Calculated properties

HISS run on rutile O2Ti (space group P4_2/mnm), cobalt atom occupying a titanium lattice site, spin state with total moment 1 μB for defect charge 0 and 2 μB for defect charge -1, metastable form of the defect at charge -1 (remark: the same atoms are lower as another defect; a lower electronic state was found; depends on the cell's size; such barriers missed their lab check, and real ones can be far lower) finished: ΔEb for e⁻ capture (Marcus), initial charge state 0 = 0.97 eV
r2SCAN run on m-HfO2, complex formed by a strontium atom occupying a hafnium lattice site and a lithium interstitial defect, net spin moment: 0 μB for charge +1, 1 μB for charge 0 (remark: one charge is never the lowest (negative U); one vibration describes it poorly; such values missed their lab check) finished: 1D effective phonon energy ħΩ, charge +1, +1/0 CCD = 54 meV, Huang–Rhys S of the final charge state 0 after a vertical transition at the geometry of charge state +1 = 100, 1D effective phonon energy ħΩ, charge 0, +1/0 CCD = 39 meV
r²SCAN+rVV10 run on wurtzite-type ZnS with calcium substituted on 4.17% of the cation sites, fully relaxed Zn46Ca2S48 supercell, one special quasi-random structure finished: cell volume per cation = 39.50 Å³, unit-cell c/a ratio = 1.637, internal parameter u averaged over the cell = 0.3748
HSE06 run on BN (space group F-43m), Be on B's site next to a vacancy of B, in its lowest form at each charge (remark: the spin is unsure; not checked against measurements) finished: relaxation volume ΔV_rel of the 0 charge state = 4.8 Å³, min. slope of formation energy vs. (001) biaxial tensile strain across orientational variants of the defect, charge 0 = -206 meV/%, biaxial strain coefficient of the defect formation energy ((001) plane, tensile positive), highest value over all orientations, charge state 0 = -158 meV/%, strain derivative of the defect formation energy for uniaxial stress along [110] (tensile strain positive), charge state 0, minimum over defect orientations = -119 meV/%, strain derivative of the defect formation energy for uniaxial stress along [110] (tensile strain positive), charge state 0, maximum over defect orientations = -40 meV/%
PBEsol run on InAs(110) (bare), band of the antisymmetric Hf-Cl stretch of Cl bonded to Hf (one mode per cell) at the reacting site after the step HfCl4 → HfCl3* + Cl*, lateral cell size 1.6 nm² (remark: not checked against measurements; the product may have lower forms) finished: IR band intensity per simulation cell (electric field along the surface normal) = 0.0 km/mol
HSE06 run on 4H-SiC (space group P63mc), O on C's site next to Sc on Si's site, 4H polytype, charge 0, spin 1/2, on the hexagonal site of C and the quasi-cubic site of Si, about C1 symmetry, nucleus: Sc with 1 O at 2.05 Å and 3 C at 2.11 to 2.15 Å, part of the defect, 3.05 Å from the atom with the most spin (remark: transition-metal guests' couplings missed their lab check) finished: smallest-magnitude principal value of the ⁴⁵Sc hyperfine tensor = 16.3 MHz, scandium-45 principal hyperfine parameter of second-largest magnitude = 17.8 MHz, largest-magnitude principal value of the ⁴⁵Sc hyperfine tensor = 57.6 MHz, core contribution to the ⁴⁵Sc Fermi contact term = -8.10 MHz
LC-ωPBE-D3(BJ)/SMD//B3LYP-D4 with no outer waters run on the aqueous conversion of [Ce(C9H6NO)(H2O)6]²⁺ (square antiprismatic, doublet, ligand bound by 1 phenolic O and 1 ring N) to [Ce(C9H6NO)(H2O)8]²⁺ (tricapped trigonal prismatic, doublet, ligand bound by 1 phenolic O), balanced by liquid water; ligand, in any protonation state: 8-hydroxyquinolinate (remark: not checked against measurements) finished: standard Gibbs energy change (ΔG°, 25 °C) = 32.2 kJ/mol
rev-vdW-DF2 run on SiH3Cl adsorbed on Ru/Si-terminated CsCl-type RuSi(110) precovered with 2.1 tmm per nm², 0.97 nm² cell, tmm: trimethylenemethane (remark: this method missed its lab check on clean surfaces; it may split as it lands) finished: binding energy to the surface (negative if bound) = -1.75 eV
DD-r²SCAN run on diamond cubic Si (space group Fd-3m), complex formed by gold at a substitutional site and a lithium interstitial defect, net spin moment: 2 μB for charge 0, 1 μB for charge -1 (remark: the spin is unsure) finished: ε(0/-) − Ev = 0.74 eV, Ec − ε(0/-) = 0.41 eV
r²SCAN + Landauer transport run on cobalt-containing Σ = 7 (321)[-111] symmetrical tilt boundary in face-centred cubic Cu, substitutional (Cu replaced), solute loading 4.18 atoms per nm² (remark: this method missed its lab check on pure metals' clean boundaries; the solute hardly binds there; the solute's site lies off the boundary plane; the functionals differ widely on the added resistance; what a magnetic solute adds depends strongly on the functional; may not be converged) finished: AR_↑ = 0.346 fΩ m², specific resistance of the spin-down channel = 0.690 fΩ m²
r²SCAN-D4/SMD//B3LYP-D4 run on Si–Sn oxidation by H2O2(aq) in SiGeSn modeled as the SiF3-SnH3 cluster, stepwise oxidative pathway, 1 M etchant, 3 added explicit waters (remark: this method missed its lab check) finished: free energy of intermediate 1 (adduct) at 25 °C with respect to the separated reactants = 12.2 kJ/mol, Gibbs free energy of TS2 (Si–O bond formation) relative to the separated reactants at 25 °C = 41.2 kJ/mol, ΔG of the second intermediate vs. separated reactants (adduct, 25 °C) = 35.4 kJ/mol, third-transition-state Gibbs energy measured from the separated reactants, for formation of the Sn-O bond, breaking of the Si-Sn and O-O bonds and transfer of H, 25 °C = 26.2 kJ/mol
RPBE run on Ta at the Σ9 (114)[1-10] symmetric tilt grain boundary in fcc Rh, one solute atom per 1.23 nm² (remark: only its sign in r2SCAN was checked against measurements; the fracture surfaces are metastable) finished: free-surface minus interface segregation energy per solute atom (Rice-Wang, negative = embrittling), with the most stable site on either fracture surface = -0.20 eV
PBEsol run on GaN(10-10) (bare), band of the Ga-N stretch of N bonded to two C and Ga (mixed with the antisymmetric Ga-N stretch of N bonded to three Ga and Si; one mode per cell) at the reacting site after the step SiMe3(NMe2) → SiMe3* + NMe2*, lateral cell size 1.0 nm² (remark: the product may have lower forms) finished: mean bond length ⟨r⟩ of the stretching bonds = 1.869 Å
HSE06 run on theta-Al2O3 (space group C2/m), Ga on Al's site next to a vacancy of O, charge +1, spin 1/2, on the Al site with 4 O at a mean 1.77 Å and the O site with 3 Al at a mean 1.83 Å, about Cs symmetry, nucleus: O with 3 Al at 1.77 to 1.89 Å, 3.39 Å from the atom with the most spin, mean of 2 alike (remark: this charge is never the stable one) finished: ¹⁷O principal hyperfine coupling constant (smallest in magnitude) = -4.76 MHz, principal component of A(¹⁷O) with the second-largest magnitude = -4.81 MHz, principal component of A(¹⁷O) with the largest absolute value = -10.4 MHz, core spin-polarisation contribution to A_iso(¹⁷O) = 1.23 MHz
r2SCAN run on one additional C atom incorporated in an amorphous W64B20N16 matrix, in one cell, at the highest saddle of the easiest endless path, with nearby atoms W 1.95, W 1.97, W 2.04, W 2.48 Å away (remark: a learned potential made the glass) finished: net Bader charge of the carbon atom = -1.25 e, approximate partial volume of C = 10.1 Å³, maximum host-atom displacement (W atom) = 0.74 Å
r²SCAN on HSE06 geometries run on zinc-blende GaAs (space group F-43m), B on Ga's site next to a vacancy of Ga, charge -2, spin 1/2, about Cs symmetry, nucleus: Ga with 4 As at 2.45 to 2.49 Å, 5.76 Å from the atom with the most spin (remark: the isotropic part lacks core polarization; in a test radical the isotropic part was over 25% off the all-electron value) finished: ⁶⁹Ga isotropic hyperfine coupling = 34.8 MHz, axial hyperfine coupling constant b of ⁶⁹Ga (with A∥ = a + 2b) = 5.79 MHz
RPBE run on Nb grain-boundary diffusion in the (11-21)[1-100] symmetric tilt GB of HCP Ru (remark: the same calculation in r2SCAN missed its lab check) finished: Q along [1-100] (formation + migration) = 3.00 eV, Q along [11-2-6] (formation + migration) = 3.00 eV, minimum activation energy over directions, referenced to bulk diffusion = -1.72 eV, Qgb,min − Q_bulk + E_seg = -2.04 eV
HSE06 run on hexagonal La2O3 (space group P-3m1), Sn on La's site, charge -2, spin 1/2, about C1 symmetry, nucleus: O with 4 La at 2.34 to 2.58 Å, 3.46 Å from the atom with the most spin (remark: this charge is never the stable one) finished: ¹⁷O Fermi contact term = -11.2 MHz, ¹⁷O anisotropic hfi parameter (A∥ − a)/2 = -4.38 MHz, electric quadrupole interaction constant eQV_zz/h of O-17 = -1.10 MHz, EFG asymmetry parameter η = 0.18, atomic spin population (Voronoi partitioning) = 0.057 electrons, site-projected net spin of s character (PAW sphere) = 0.001 electrons
r²SCAN+rVV10 run on amorphous SiO2 with 4.1 OH per nm², reaction O-H* + O-P(NMe2)2* → (O)2P(NMe2)* + HNMe2 (later ligand exchange; following O-H* + P(NMe2)3 → O-P(NMe2)2* + HNMe2; the grafted P is bonded to one O of the surface), 1.45 nm² cell (remark: one patch of a glass that a learned potential made; so low a frequency is only rough) finished: transition-state ν_imag (lower bound) = 118 cm^-1
r²SCAN on HSE06 geometries run on GaInO4Zn (space group P2/m), tungsten atom occupying a gallium lattice site, ordered Ga/Zn rows, net charge +1, S = 1 spin state, roughly Cs-symmetric finished: total net spin on gallium atoms = 0.04 electrons, total net spin on indium atoms = 0.03 electrons, total net spin on oxygen atoms = 0.49 electrons, total net spin on tungsten atoms = 1.41 electrons, total net spin on zinc atoms = 0.03 electrons
binary-encounter-Bethe (BEB) theory on Hartree-Fock orbitals with an ωB97M-V threshold run on gaseous Ru(O)H, name: hydridooxoruthenium (remark: not checked against measurements) finished: total electron-impact ionization cross section Q_ion(10 eV) = 0.158 Å², total electron-impact ionization cross section Q_ion(12 eV) = 0.558 Å², total electron-impact ionization cross section Q_ion(15 eV) = 1.38 Å², total electron-impact ionization cross section Q_ion(20 eV) = 2.92 Å², total electron-impact ionization cross section Q_ion(30 eV) = 4.97 Å²
RPBE//rev-vdW-DF2 run on H transfer from adsorbed CH3CH2I to the surface, leaving adsorbed CH2CH2I, on Ir(111) already bearing 1.9 MeCp ligands per square nanometer, simulation cell of 1.61 nm² in the surface plane (remark: the clean surface's cell may differ in width; further bonds break past the saddle) finished: ΔETS relative to the clean surface (gas-phase reference for both) = 0.71 eV
r2SCAN run on V_O–H pair near the SiO2/GaN(1-100) heterointerface, z = 0.7 Å into amorphous SiO2, with z = 0 at interface 1 (remark: one site in one model; the passivant doesn't stay bonded at the defect; its depth differs with its charge; not checked against measurements) finished: binding energy Eb referenced to an isolated H atom, positive for a bound state, with the defect charge unchanged at +2 = 3.20 eV
r2SCAN run on inverse spinel O4SnZn2 (space group P4_122), cadmium atom occupying a zinc lattice site, Wyckoff position 4c, coordinated by 4 O at an average distance of 1.99 Å finished: Bader charge of the Cd atom in charge state 0 = 1.30 e
r²SCAN+rVV10//rev-vdW-DF2 run on reaction CH3C(CH2)CH2* → tmm* + H* on Hf/N-terminated HfN(100), tmm: trimethylenemethane (remark: not checked against measurements) finished: energy change of the surface reaction, each species adsorbed on its own = -0.41 eV
TASK on r²SCAN geometries run on AlP (F-43m) at a substitutional Ge doping level of 3.8×10²⁰ cm⁻³ (P-site dopant fraction x = 1.56%), ordered neutral dopants, r2SCAN lattice parameters of the pristine host, site symmetry 3m, spin-orbit coupling neglected (remark: not checked against measurements; another form is close in energy, and other methods may prefer it; the valence band edge is ill-defined) finished: calculated mean energy of the majority-spin Ge p level in the gap above the valence band edge = 0.01 eV, calculated minimum energy of the majority-spin Ge p impurity band in the band gap, measured from the valence-band edge = -0.22 eV, calculated majority-spin Ge p gap-level top, E − E_VBM = 0.19 eV, majority-spin Ge p gap-state occupancy = 100 %, Ge site projection of the spin-majority Ge p-derived gap state = 28 %
harmonic transition-state theory on r²SCAN+rVV10//rev-vdW-DF2 run on the reaction Mo(CH2CHCH2)Cp(CO)2* → MoCp(CO)2* + CH2CHCH2* on Mo(321) precovered with 1.8 (Cp) per nm², 1.67 nm² cell (remark: the same calculation in rev-vdW-DF2 missed its lab check on clean surfaces' barriers; the barrier may be far too high, as the path may not begin at the reactant's lowest pose; DFT didn't follow the whole path; may be too fast, as any rise to the separated fragments isn't counted) finished: log10 of the unblocked reaction probability per gas-surface encounter at 300 °C (no blocking by the layer) = 0.0
HSE06 on r²SCAN geometries run on non-crystalline Ga-Zn oxide of metal composition Ga:Zn = 1:5, Zn atom (bonded to 4 O at 1.88 to 2.14 Å), defect-free quenched configuration #3 (remark: such values missed their lab check; a learned potential made the glass) finished: ⁶⁷Zn quadrupole coupling constant (C_Q) = 28.0 MHz
r2SCAN run on amorphous In-Ga-Zn oxide (In:Ga:Zn = 1:1:4), Zn atom (bonded to 4 O; 3.94 Å from the defect) at an O vacancy (charge +2; the missing O was bonded to 1 Ga and 2 Zn; nearest metals Zn at 2.1 Å, Zn at 2.3 Å, Ga at 2.9 Å, Zn at 3.1 Å and Zn at 3.2 Å) (remark: such values missed their lab check; a learned potential made the glass) finished: ⁶⁷Zn quadrupole coupling constant (C_Q) = -11.0 MHz, EFG asymmetry parameter η = 0.83
rev-vdW-DF2 run on bare tetragonal SrTiO3(001), TiO2-ended, ordered monolayer of the carboxylic acid C7H6O2 (R-COOH → RCOO* + H*, R = phenyl, H* on a surface anion), molecular coverage 3.3 nm⁻², 1 per periodic cell finished: mean number of adsorbate–substrate bonds = 2 per molecule, mean bonding distance between oxygen in the molecule and titanium in the surface = 2.05 Å
r2SCAN run on amorphous In-Ga-Zn oxide (In:Ga:Zn = 1:2:1), Ga atom (bonded to 4 O; 3.13 Å from the defect) at an O vacancy (charge 0; the missing O was bonded to 1 In and 2 Ga; nearest metals Ga at 1.5 Å, Ga at 1.6 Å, In at 2.3 Å, Zn at 2.9 Å and Zn at 2.9 Å) (remark: such values missed their lab check; a learned potential made the glass) finished: nuclear quadrupole coupling constant C_Q of ⁷¹Ga = -8.0 MHz, EFG asymmetry parameter η = 0.72
LDA on r²SCAN+rVV10 geometries run on a free-standing (001) film of 6 cation layers cut from tetragonal (P42/nmc) ZrO2, indexed on a 3.6 × 3.6 × 5.2 Å cell, with 2 NH3 taken up on each face per 26 Å² cell (remark: not checked against measurements; the bare film is only metastable; it may have no barrier to the lower form; only metastable) finished: average adsorption energy E_ads per NH3 molecule, referenced to the clean slab (negative if favourable) = -1.182 eV